crystal  space group  system  theory  remark  result
the gas-phase dissociation GaPhCl2 → GaCl2 + Ph  -  -  B2GP-PLYP-D3(BJ)//ωB97X-D3(BJ)  not checked against measurements  D_0 3.77 eV
Si(111) with one Cl on each top Si atom  -  etch step (*Si)3SiCl + Cl2(g) → (*Si)2SiCl2 + *SiCl (Cl2 breaking the Si-Si back bond), 1.15 nm² surface cell  RPBE//r²SCAN+rVV10  not checked against measurements; an adsorbed atom ends beneath the surface  ΔE_rxn (separated reactants → product, most favourable site found) 1.93 eV
amorphous phase of In-Ga-Zn-O with 4:2:3 cation stoichiometry  -  O atom (bonded to 2 In and 2 Zn; 2.95 Å from the defect) at interstitial H (charge -1; as a hydroxyl; nearest metals Ga at 2.2 Å, Zn at 2.2 Å, Ga at 2.5 Å, Zn at 2.6 Å and In at 3.1 Å)  LAK on r²SCAN geometries  such values missed their lab check; a learned potential made the glass; metals trap two of the electrons, and in HSE06 such forms are almost never as stable as charge +1; includes a lasting rearrangement of the glass  ¹⁷O quadrupolar coupling constant C_Q -2.36 MHz
the gas-phase dissociation Ru(C4H6)(CO)2⁻ → Ru(CO)2⁻ + 1,3-C4H6  -  ligand: butadiene  ωB97M-V//ωB97X-D3(BJ)  not checked against measurements  fragmentation energy at 0 K 2.71 eV
monoclinic InGaZnO4  P2/m, No. 10  Sn(Ga)–F(i) center, Ga and Zn ordered in rows, charge 0, atom: O with 1 Ga at 1.91 Å, 2 Zn at 2.04 to 2.05 Å and 1 Sn at 2.14 Å, 2.1 Å from the defect  r²SCAN ΔSCF  such values missed their lab check  ΔEB(O 1s) relative to the same site in the perfect lattice 0.41 eV; O 1s BE shift referenced to the mean over O sites in the pristine host 0.48 eV; initial-state contribution to the O 1s core-level shift relative to the same site in the perfect crystal 0.47 eV; ΔEB(O 1s) due to final-state effects (vs. the same site in the pristine host) -0.06 eV
gas-phase EI fragmentation IrF6 + e⁻ → [IrF5]⁺ + F + 2e⁻  -  -  ωB97M-V//ωB97X-D3(BJ)  not checked against measurements  thermodynamic threshold energy at 0 K 15.12 eV
monoclinic ZrO2  P21/c, No. 14  C(O)–N(O) center, charge +1, on the O site with 3 Zr at 2.05 to 2.16 Å, atom: C with 1 N at 1.28 Å and 4 Zr at 2.34 to 2.84 Å, part of the defect  PBEsol ΔSCF on r²SCAN geometries  such values missed their lab check; less sure, as charge may have moved towards the hole  ΔEB(C 1s) relative to C_i (q = +4) -7.10 eV
α-quartz SiO2  P3221, No. 154  N(O)–Sn(Si) center, charge -1, atom: O with 1 Si at 1.59 Å and 1 Sn at 1.96 Å, 2.0 Å from the defect  HSE06 ΔSCF on r²SCAN geometries  such values missed their lab check  O 1s binding energy shift with respect to the pristine bulk -2.02 eV
fcc La  Fm-3m  r2SCAN structure  hybrid DFT (HSE06)  the structure isn't fully relaxed; the lattice has imaginary phonons at 295 K in one or more functionals  ρλ at constant λ 8.61 ×10⁻¹⁶ Ω m²
bare (0001) β-Si3N4  -  Si atom (bonded to 4 H) of intact adsorbed SiH4, adsorbed at a surface density of 0.67 × 10¹⁴ per cm²  r²SCAN+rVV10  the surface is metastable, as it has a lower form; at best metastable, as a reacted form is lower  shortest Si–H bond 1.46 Å; maximum bond distance r_max(Si–H) 1.58 Å; height z (z = 0 at the top heavy atom of the adsorbate-free surface) 1.8 Å
the gas-phase addition MoO2I2 + SiH2Cl2 → MoO(SiH2ClO)ClI2  -  -  ωB97X-D3(BJ)  -  molar reaction entropy ΔrS at T = 298 K and p = 1 bar -169.9 J/(mol K); change in zero-point energy on reaction 3.7 kJ mol⁻¹
the gas-phase dissociation Cr(CO)5 → Cr(CO)4 + CO  -  -  PBE0-D3(BJ)//ωB97X-D3(BJ)  not checked against measurements  D_0 1.78 eV
first transition state in the aqueous cleavage of the B-O bond of [B(OH)3-OSiH3]⁻ (a cluster model of borosilicate glass) by HF with H3O⁺  -  3 further explicit waters, etchant at 1 mol/L, its parts already together, dissociative path; at this point: B-O breaks  ωB97M-V/SMD//B3LYP-D4  -  B(central)–O(leaving) Wiberg index 0.34; IAO charge on the central B atom 0.91 e; charge of the departing O atom in the intrinsic atomic orbital basis -0.83 e
bare C54-TiSi2(001)  -  surface Ti atom (bonded to H and 8 Si, and to B of the adsorbate; level with the adsorbate-free surface's top heavy atom) beside reacted B2H6 (rearranged), coverage 0.64 per nm²  PBEsol ΔSCF on r²SCAN+rVV10 geometries  its lab check passed, but had no case like this; the thin slab distorts; the surface is metastable, as it has a lower form; other products may be lower  Ti 2p3/2 CLS relative to the substrate component 0.54 eV
6-cation-layer unsupported (001) slab of anatase TiO2 (space group I41/amd)  -  2×2 supercell, 3 H2O adsorbed on each surface per 57 Å² cell  one-shot HSE06 on r²SCAN+rVV10 orbitals and geometries  not checked against measurements; sensitive to the arrangement of H; the k-mesh can miss a band edge  two-surface average ionization energy (IE) 7.79 eV
a-In2O3  -  108 O atoms, pristine structure from quench run 4  DFT (r2SCAN)  not checked against measurements; a learned potential made the glass  standard deviation of the initial-state O 1s core-level shift across atoms 0.32 eV; lowest initial-state O 1s BE shift relative to the site average -0.93 eV; highest O 1s binding energy shift from the atoms' average in the initial-state approximation 0.60 eV
reaction Ru(chd)(CO)* → Ru(CO)* + chd* on Ru(10-15)  -  chd: 1,3-cyclohexadiene  rev-vdW-DF2  this method puts whole depositions too far uphill  reaction energy for separately adsorbed reactants and products -0.29 eV
amorphous Al2O3 film surface with an areal OH density of 7.2/nm²  -  reaction Hthd → thd* + H* (by O-H scission; Hthd = 2,2,6,6-tetramethyl-3,5-heptanedione (enol)), 2.22 nm² supercell  ωB97M-V//r²SCAN+rVV10  r2SCAN+rVV10 missed its lab check on barriers; one patch of a glass that a learned potential made; the slab has a lower form  activation energy Ea referenced to the adsorbed state 0.98 eV; transition-state energy referenced to the reactants at infinite separation -0.60 eV
SiO2-capped Si0.75Ge0.25(110) pseudomorphically strained to silicon  -  O atom (bonded to 2 Si at 1.62 to 1.63 Å with an angle of 145°; 5.5 Å into the amorphous SiO2 from the interface) in a stack  PBEsol ΔSCF on HSE06 geometries  atoms' shifts narrowly missed their lab check; one small model of the interface  O 1s binding energy shift relative to the average inside the amorphous SiO2 0.14 eV; ΔEB(O 1s, initial state) relative to the amorphous SiO2 interior mean 0.16 eV; ΔBE(O 1s) from final-state screening (vs. a-SiO2 interior average) -0.02 eV
the transition state of the gas-phase ligand exchange NbBr5 + AlH3 → NbHBr4 + AlH2Br  -  singlet path, step 2 of 2  ωB97X-D3(BJ)  -  absolute frequency of the imaginary mode 149 1/cm; Nb–Al bond length (additional bond between the reactants) 3.16 Å; Nb–Al Mayer BO (additional inter-reactant bond) 0.23; Br–Al bond length (additional bond between the reactants) 2.87 Å; Br–Al Mayer BO (additional inter-reactant bond) 0.22; Hirshfeld charge of the first reactant fragment 0.09 e
monoclinic (P21/c) ZrO2 with Sc on 18.8% of the cation sites and compensating vacancies on 4.69% of the O sites  -  stress-free, one quasi-random Zr26Sc6O61 cell  DFT (PBEsol)  -  direction-averaged clamped-strain static permittivity 19.4; ε_min^S (static, smallest principal value) 16.8; intermediate principal low-frequency dielectric constant at constant strain, ionic plus electronic 19.9; largest principal static relative permittivity ε^S 21.6
NiAl  Pm-3m  Ru on Ni's site  RPBE + defect scattering theory  not checked against measurements  residual resistivity per atomic percent in the dilute limit 5.82 μΩ cm per at.%
InP(100)-(2×2), ending in P dimers with one H each  -  etch step *In + *PH + HCl(g) + H2O(g) → *In-Cl + *PH-H + H2O(g) (HCl splitting its H-Cl bond over In and PH, with H2O as the proton's relay), 1.39 nm² surface cell  transition-state theory on ωB97M-V//r²SCAN+rVV10  not checked against measurements; a lower path may exist  log10 of the kinetic constant in s⁻¹ for the adsorbed molecule passing over the barrier at 25 °C -1.9; log10 of the kinetic constant in s⁻¹ for the adsorbed molecule passing over the barrier at 250 °C 4.1; log10 of the kinetic constant in s⁻¹ for the adsorbed molecule passing over the barrier at 600 °C 7.3
anion dissociation (MoF3Cl⁻ → MoF2Cl + F⁻, gas phase)  -  -  ωB97M-V//ωB97X-D3(BJ)  not checked against measurements  fragmentation energy at 0 K 3.72 eV
gas-phase reaction Mg(SiH3)2 → Mg(SiH3) + SiH3  -  -  CCSD(T)//PBE0-D3(BJ)  not checked against measurements  bond dissociation energy at 298 K (as an enthalpy) 246.4 kJ mol⁻¹
gaseous Si(CH2tBu)F3  -  name: trifluoro(neopentyl)silane  binary-encounter-Bethe (BEB) theory on Hartree-Fock orbitals with an ωB97M-V threshold  not checked against measurements  ⟨σ_ion v⟩ for Maxwellian electrons at kT_e = 2 eV 1.2e-16 m³/s; ⟨σ_ion v⟩ for Maxwellian electrons at kT_e = 3 eV 1.5e-15 m³/s; ⟨σ_ion v⟩ for Maxwellian electrons at kT_e = 5 eV 1.3e-14 m³/s; ⟨σ_ion v⟩ for Maxwellian electrons at kT_e = 10 eV 9e-14 m³/s
the gas-phase reaction SiH3(nPr) → SiH4 + propene  -  -  CCSD(T)//PBE0-D3(BJ)  not checked against measurements  298 K reaction enthalpy 108.0 kJ mol⁻¹
polar orthorhombic Hf0.5Zr0.5O2 containing Ge on 6.25% of cation sites and uncompensated V_O on 3.12% of O sites  -  unstressed, disorder represented by a single Hf15Zr15Ge2O62 quasirandom cell  r²SCAN+rVV10  not checked against measurements  a-axis length 5.266 Å; lattice parameter b 5.026 Å; lattice constant c 5.088 Å
Ti-O bond breaking by H2O2(aq), without O-O scission, in TiO2 modeled as a Ti(OH)3-OTi(OH)3 cluster  -  plus 3 explicit H2O, etchant conc. 1 M, route beginning with attachment of the incoming group to the metal  ωB97M-V/SMD//B3LYP-D4  this method missed its lab check; includes the metal's uptake of water; the metal may hold too few waters; forms with a further bridge, which can be much lower, were left out  ΔG(separated reactants → Int3, 25 °C) with the bond unbroken and a new metal-bound group other than H₂O -30.4 kJ mol⁻¹; ΔG(isolated reactants → H-transfer TS4) at 25 °C 21.6 kJ mol⁻¹; Gibbs energy of the fourth intermediate relative to the separated reactants (with the bond whole and a new group other than water on the metal, 25 °C) -14.8 kJ/mol; free energy of TS5 (Ti-O bond breaking) at 25 °C with respect to the separated reactants 22.2 kJ mol⁻¹; product-complex free energy at 25 °C, referenced to the free reactants -3.2 kJ mol⁻¹
Si0.5Ge0.5(100)-(2×1), with one H on each dimer atom  -  C atom (in C12H15Ru; bonded to H and 2 C; one of 3 alike) of reacted (benzene)(1,3-cyclohexadiene)ruthenium (turned into C12H15Ru (with H from the slab, on Si)), coverage 0.82 per nm²  r²SCAN ΔSCF on r²SCAN+rVV10 geometries  not checked against measurements; one random arrangement of the alloy; other products may be lower; less sure, as electrons probably drifted into a level that the hole pulls down  core-level C 1s binding-energy shift (relative to C bonded to H, 2 C and Ru in gaseous Ru(C6H6)(chd), 1.41, 1.42 and 2.24 Å from its heavy neighbours) -0.81 eV; final-state (screening) part of the C 1s shift (relative to C bonded to H, 2 C and Ru in gaseous Ru(C6H6)(chd), 1.41, 1.42 and 2.24 Å from its heavy neighbours) -1.48 eV
a-InGaO (In:Ga = 1:2)  -  O atom (bonded to 2 In and 1 Ga; 2.37 Å from the defect) at interstitial H (charge -1; as a hydroxyl; nearest metals In at 2.6 Å, In at 2.7 Å, Ga at 2.9 Å, Ga at 3.0 Å and Ga at 3.2 Å)  LAK on r²SCAN geometries  such values missed their lab check; a learned potential made the glass; metals trap two of the electrons, and in HSE06 such forms are almost never as stable as charge +1; includes a lasting rearrangement of the glass  ¹⁷O quadrupolar coupling constant C_Q 6.08 MHz
amorphous In-Ga-Zn oxide (In:Ga:Zn = 2:1:1)  -  O atom (neighbours Ga at 1.90 Å (which has 5 O), In at 2.05 Å (4 O), In at 2.20 Å (5 O), In at 2.38 Å (7 O); 2.59 Å from the defect) at an O vacancy holding one H (charge +1; as H on metal; the missing O was bonded to 3 In and 1 Zn; nearest metals Zn at 1.9 Å, In at 2.2 Å, In at 2.4 Å, In at 2.6 Å and In at 3.5 Å)  LAK ΔSCF on r²SCAN geometries  not checked against measurements; a learned potential made the glass; without the cell's charged background, about 0.2 eV higher per unit of positive charge  oxygen 1s core-level binding energy minus its mean value in the film without defects 0.16 eV